Pb5SnO6 [Pm]
functional: DFT-LDA
me*: 0.29 m_e

trigonal ordered Al0.5Ga0.5N [#156]
functional: DFT (PBE)
V/N: 11 A^3/atom

cubic ordered Si0.125Ge0.875 [#215]
functional: DFT (PBEsol)
GH: 49.14 GPa
VRH-averaged elastic modulus E: 120.0 GPa
mixing enthalpy (reference states: Si and Ge, both in space group Fd-3m): 8.149 meV per atom
νH: 0.221
Vickers hardness HV from an empirical formula: 7.420 GPa
polycrystalline longitudinal elastic wave velocity vl: 5.276 km/s

trigonal Zn2BeS3 [#156], (11-20)-oriented surface, film thickness 3.7 Å
functional: r2SCAN meta-GGA
electron affinity (EA): 2.7 eV

rhombohedral alumina [#148], Ge on the Al site (Ge_{Al}) (site 1 of 3), with 25% germanium
functional: PBE0
remark: doubtful
theoretical largest spacing between adjacent energy levels near the Fermi level: 3.024 eV
measured: undoped Al2O3 (phase not stated): band gap 9.0 eV (approximate)

orthorhombic GaAu [#62], Pt on the Au site (Pt_{Au}), with 25% platinum
functional: DFT (PBE)
near-Fermi-level density of states (DOS, window half-width ≈ 0.4 eV): 0.260 states/eV per atom

TiPtNiAl3 [Amm2], (010) surface, 5.8 Å film
functional: EAM (force field)
surface energy per unit area: 1.4 J m⁻²

orthorhombic ordered LaMg1.5Cd2.5 [#38]
functional: PET-MAD-S 1.6 (machine-learned potential)
E_f: -0.2 eV per atom

monoclinic PdTiSi2 [#11], (010)-oriented surface, film thickness 7.0 Å
functional: DFT (PBE)
remark: doubtful: it includes the strain energy of another functional's geometry
surface energy per unit area: 1.4 J m⁻²

rhombohedral AlGa3P3As [#160], neutral P-site vacancy (V_{P}) (site 3 of 3), relative to the pure elements, supercell of 32 atoms
functional: PET-OMat-S+D3(BJ) (machine-learned potential)
E_form: 3.3 eV

rhombohedral SnZn2SiO6 [#146]
functional: DFT (PBEsol)
mean high-frequency relative permittivity: 4.306
static refractive index n(0) averaged over directions: 2.075
double refraction (ne − no): -0.076

trigonal GaIn2SeS3 [#156], sheet, 1L
functional: r2SCAN+D3(BJ)
cleaving energy: 0.3 J m⁻²

tetragonal ordered Al0.5Ga0.5As [#115], (100)-oriented surface, film thickness 10.2 Å
functional: DFT (PBE)
electron affinity (EA): 4.3 eV

monoclinic KO3Cl [#11], (010)-oriented surface, film thickness 11.2 Å
functional: r2SCAN+D3(BJ)
electron affinity (EA): 1.3 eV

tetragonal Al2CuNi [#123]
functional: r2SCAN meta-GGA
remark: doubtful: it includes the strain energy of another functional's geometry
E_f: -0.5 eV per atom

cubic Ag3Hg [#221], (111)-oriented surface, film thickness 4.7 Å
functional: DFT-LDA
average nearest-neighbour interatomic distance: 2.844 angstrom
extent of the slab's atomic coordinates along the surface normal: 2.595 angstrom
shortest interatomic contact: 2.830 angstrom

IrCoNiSi6 [P3m1], (11-20) surface, 7.7 Å film
functional: DFT (PBEsol)
near-Fermi-level density of states (DOS, window half-width ≈ 0.2 eV): 0.354 states/eV per atom

orthorhombic In3PAsSb [#44], (100)-oriented surface, film thickness 10.9 Å
functional: DFT (PBE)
theoretical energy band gap: 0.5 eV

monoclinic Mg2Cs2Br3I3 [#6]
functional: r2SCAN+D4
remark: doubtful: it includes the strain energy of another functional's geometry
E_f: -1.9 eV per atom

trigonal tin dioxide [#154], (0001)-oriented surface, film thickness 8.3 Å
functional: DFT (PBE)
electron affinity (EA): 5.6 eV
measured: SnO2 (P42/mnm): electron affinity 4.8 eV

hexagonal CaFCl [#194], (11-20)-oriented surface, film thickness 9.8 Å
functional: DFT (PBEsol)
remark: doubtful: it includes the strain energy of another functional's geometry
surface energy per unit area: 0.6 J m⁻²

fcc cobalt, (110)-oriented surface, film thickness 8.6 Å
functional: DFT (PBEsol)
average nearest-neighbour interatomic distance: 2.361 angstrom
extent of the slab's atomic coordinates along the surface normal: 7.133 angstrom
shortest interatomic contact: 2.332 angstrom

Sb2STe2 [R3m]
functional: HSE03
theoretical Eg (direct): 0.564 eV

cubic strontium titanate, vanadium on the Ti site, with 25% vanadium
functional: HSE06 hybrid DFT
theoretical largest spacing between adjacent energy levels near the Fermi level: 1.115 eV
theoretical E_LUMO − E_HOMO: 0.788 eV
total magnetic moment per cell: 1 Bohr magnetons
largest on-site spin moment: 0.962 Bohr magnetons
measured: undoped SrTiO3 (perovskite, Pm-3m): band gap 3.25 eV (indirect)